First-principles data

HSE06 hybrid DFT run on interstitial H near the interface of Al2O3 on GaN(0001), 5.1 Å into the amorphous Al2O3 from interface 1, the Ga face, (0001), of GaN against Al2O3, bonded to 1 O at charge +1, bonded to 1 Al at charge -1 (remark: one site in one model; the H stays a proton, with its electrons on the stack's own atoms; this method missed its lab check) finished: 27Al isotropic hyperfine interaction at the main spin-bearing atom, charge state 0 = 650.7 MHz
HSE06 hybrid DFT run on V_O defect in the interface region of Al2O3 on Al0.25Ga0.75N(0001), Al0.25Ga0.75N(0001)/a-Al2O3, Ga face, interface 1, 2.7 Å into a-Al2O3, site coordinated by 4 Al (remark: one site in one model; this method missed its lab check) finished: 27Al isotropic hyperfine interaction at the main spin-bearing atom, charge state +1 = 268.8 MHz
HSE06 hybrid DFT run on near-interface oxygen vacancy in a-Al2O3/a-InGaZnO4, a-Al2O3 side, 5.1 Å from interface 2, site with 3 Al nearest neighbors (remark: one site in one model; this method missed its lab check) finished: 27Al isotropic hyperfine interaction at the main spin-bearing atom, charge state +1 = 588.8 MHz
HSE06 hybrid DFT run on an O vacancy near the interface of amorphous Al2O3 on amorphous InGaZn4O7, 2.1 Å into the amorphous Al2O3 from interface 2, at a site bonded to 3 Al (remark: one site in one model; this method missed its lab check) finished: 27Al isotropic hyperfine interaction at the main spin-bearing atom, charge state +1 = 347.0 MHz
HSE06 hybrid DFT run on an O vacancy near the interface of amorphous Al2O3 on amorphous In3GaZn2O8, 0.4 Å into the amorphous Al2O3 from interface 1, at a site bonded to 3 Al (remark: one site in one model; this method missed its lab check) finished: 27Al isotropic hyperfine interaction at the main spin-bearing atom, charge state +1 = 564.9 MHz
HSE06 hybrid DFT run on near-interface oxygen vacancy in a-Al2O3/a-SiO2, a-Al2O3 side, 5.2 Å from interface 1, site with 4 Al nearest neighbors (remark: one site in one model; this method missed its lab check) finished: 27Al isotropic hyperfine interaction at the main spin-bearing atom, charge state -1 = 310.8 MHz
HSE06 hybrid DFT run on V_O defect in the interface region of Al2O3 on Si(001), Si(001)/a-Al2O3, lower interface (#2), 3.8 Å into the Al2O3, bonded to 3 Al (remark: one site in one model; this method missed its lab check) finished: 27Al isotropic hyperfine interaction at the main spin-bearing atom, charge state +1 = 715.5 MHz